Simulation summary

We ran r2SCAN on SrZrN2 (R-3m) (+1.2% biaxial strain in the (0001) plane) and found that its energy relative to the unstrained cell is 4.687 meV/atom and its mean in-plane stress, positive in tension is 4.380 GPa.
We ran r2SCAN on rhombohedral MgBi2HfO6 (R3) (+4.5% shear strain between [11-20] and [0001]) and found that its energy relative to the unstrained cell is 3.004 meV/atom and its shear stress is 1.557 GPa.
We ran optB88-vdW on orthorhombic ordered Ba0.75Ca0.25Te (Cmmm) (-1% biaxial strain in the (001) plane) and found that its energy relative to the unstrained cell is 1.610 meV/atom and its mean in-plane stress, positive in tension is -0.645 GPa.
We ran PBEsol on monoclinic Ba2SrCaO4 (P2/m) (+5.4% shear strain between [100] and [010]) and found that its energy relative to the unstrained cell is 7.041 meV/atom and its shear stress is 2.344 GPa.
When trigonal Ti6O (P-31m) (+2% uniaxial strain along [11-20]) is calculated with GFN1-xTB (tight binding), the energy relative to the unstrained cell is 3.413 meV/atom and the uniaxial stress, positive in tension is 3.056 GPa.
When SrPb5Te6 (C2/m) (+3% biaxial strain in the (010) plane) is calculated with r²SCAN+rVV10, the energy relative to the unstrained cell is 14.94 meV/atom and the mean in-plane stress, positive in tension is 2.187 GPa.
When orthorhombic FeMn3B2 (Fmm2) (+1% biaxial strain in the (001) plane) is calculated with PET-OMat-S (machine-learned potential), the energy relative to the unstrained cell is 1.976 meV/atom and the mean in-plane stress, positive in tension is 3.577 GPa.
When orthorhombic ordered In0.25Ga0.75N (Amm2) (+1% biaxial strain in the (001) plane) is calculated with r2SCAN, the energy relative to the unstrained cell is 1.643 meV/atom and the mean in-plane stress, positive in tension is 2.220 GPa.